Computed values

low-cristobalite SiO2(101) carrying 4.9 single (Q³) SiOH groups per 100 Å², reaction Sn-O-H* + AlMe3 → Sn-O-AlMe2* + CH4 (next cycle's ligand exchange; following O-H* + SnCl4 → O-SnCl3* + HCl and then O-SnCl3* + H2O → O-SnCl2(OH)* + HCl and then O-SnCl2(OH)* + H2O → O-SnCl(OH)2* + HCl and then O-SnCl(OH)2* + H2O → O-Sn(OH)3* + HCl; the grafted Sn is bonded to one O and one OH of the surface), 1.63 nm² cell by transition-state theory on RPBE//r²SCAN+rVV10 (remark: r2SCAN+rVV10 missed its lab check on barriers; the starting surface has a lower form) -> log_10 k(100 °C) for barrier crossing by the adsorbed reactant (k in s⁻¹) 11.0, log_10 k(200 °C) for barrier crossing by the adsorbed reactant (k in s⁻¹) 11.3, log_10 k(300 °C) for barrier crossing by the adsorbed reactant (k in s⁻¹) 11.5, log_10 k(400 °C) for barrier crossing by the adsorbed reactant (k in s⁻¹) 11.6